Calculated properties

Compound & Symmetry & Case & Theory & Result \\
\hline
WC-type NbN & P-6m2 & (11-20) surface, 5.8 Å film & r²SCAN & density of states N(E) averaged over approximately EF ± 0.2 eV 0.577 states/eV per atom \\
hexagonal titanium monoxide (TiO) & P6̄m2, #187 & (112̄0) surface plane, 8.4 Å film & LDA & density of states N(E) averaged over approximately EF ± 0.2 eV 0.767 states/eV per atom \\
CaCo2P2 & I4/mmm & (100) surface, 5.7 Å film & LDA & density of states N(E) averaged over approximately EF ± 0.2 eV 0.530 states/eV per atom; largest atomic spin magnetic moment 0.000 Bohr magnetons \\
orthorhombic titanium monosilicide (TiSi) & Cmmm, #65 & - & PBE & density of states N(E) averaged over approximately EF ± 0.2 eV 0.562 states/eV per atom; mean Fermi velocity ⟨vF⟩ 4.627 10⁵ m/s \\